Simulation summary

CHGNet 0.3.0 (machine-learned potential) run on KRbAg2O4 (space group Amm2), under an applied pressure of 7.5 GPa finished: volume = 15.6 Å³/atom
r2SCAN+D3(BJ) run on TiAs2O6F2 (space group P-3) (remark: without LO-TO splitting) finished: highest-frequency Γ mode without LO–TO splitting = 965 1/cm
HSE run on CsRbNa2ZrTiO6 (space group Amm2) finished: enthalpy of formation = -2.53 eV atom⁻¹
HSE run on ZrWSn2Se4S4 (space group P-1) (remark: doubtful: the cell and its end members may not have kept one structure) finished: mixing energy relative to ZrWSn2S8 and ZrWSn2Se8 in the C2/m structure = 0.093 meV atom⁻¹
r²SCAN run on YInCu2O4 (space group R-3m), 2 + 2 superlattice finished: crystal density = 5.617 g cm⁻³, mean NN distance = 1.927 Å, a-axis length = 3.430 Å, unit-cell parameter c = 68.74 Å, mean interatomic distance between yttrium and its 6 nearest neighbouring atoms = 2.253 Å, mean interatomic distance between indium and its 6 nearest neighbouring atoms = 2.220 Å
HSE run on InGa3PSb3 (space group Pmm2) finished: volume = 28.0 Å³/atom
BEEF-vdW run on La4AgAl (space group P4/mmm) finished: volume = 31.1 Å³/atom
HSE run on AlGa3Te6 (space group P1) finished: calculated lowest direct band-gap energy E_dir = 1.495 eV
r2SCAN+SOC run on SrCaSi4 (space group I-4m2) finished: volume = 21.6 Å³/atom
GFN1-xTB (tight binding) run on MoTi5N6 (space group P4/mmm) finished: softest optical mode frequency at q = 0 (negative if unstable) = -159.2 1/cm
rSCAN run on ZnGa2Se3Te (space group P1) (remark: doubtful: it includes the strain energy of another functional's geometry) finished: enthalpy of formation = -0.69 eV atom⁻¹
HSE run on Zr5Al (space group Cmmm) finished: electronic density of states near the Fermi level (within about 0.4 eV) = 0.832 states/eV per atom, Hill shear modulus = 43.26 GPa, Young's modulus (Voigt–Reuss–Hill average) = 113.2 GPa, highest Gamma-point phonon wavenumber of the calculated cell = 244.3 1/cm, isotropic Poisson ratio (VRH) = 0.309, longitudinal acoustic velocity (polycrystalline average) = 5.051 km/s
optB86b-vdW run on SnZnSe2 (space group Cm) (remark: doubtful: it includes the strain energy of another functional's geometry) finished: enthalpy of formation = -0.44 eV atom⁻¹
PET-OMat-S (machine-learned potential) run on V2GaC (space group P6_3/mmc) finished: volume = 12.0 Å³/atom
GGA-PBEsol run on delafossite CuInO2 (space group R-3m) (remark: doubtful) finished: directionally averaged linear coefficient of thermal expansion (CTE) at 300 K = 3.375 10⁻⁶/K, overall Grueneisen parameter (T = 300 K) = 0.521
GGA-PBEsol run on Hf2TaVC4 (space group I4/mmm) finished: electronic density of states near the Fermi level (within about 0.2 eV) = 0.395 states/eV per atom, Hill shear modulus = 202.4 GPa, Young's modulus (Voigt–Reuss–Hill average) = 489.1 GPa, C11 = 609.7 GPa, C12 = 115.5 GPa, C13 = 121.2 GPa